crystal & case & theory & remark & base-10 logarithm of the uptake rate on Ru(0001) relative to AlN at 150 °C & base-10 logarithm of the uptake rate on Ru(0001) relative to AlN at 250 °C & base-10 logarithm of the uptake rate on Ru(0001) relative to AlN at 350 °C \\
\hline
bare Ru(0001) versus AlN(0001), with NH2 on three in four of the top Al atoms and NH3 on the rest & initial uptake of tricarbonyl(trimethylenemethane)ruthenium after the inhibitor acetylacetone (enol) (100 Pa; a layer with a one-molecule gap in each cell wherever it stays), precursor at 10 Pa & transition-state theory on rev-vdW-DF2//r2SCAN+rVV10 (no better than guessing on published processes) & this method missed its lab check on sticking probabilities; first steps on ideal surfaces, not a film's selectivity; this approach missed its lab check on selectivity; uptake on AlN may be too low; uptake on Ru(0001) is rough & 19.3 & 15.4 & 12.8 \\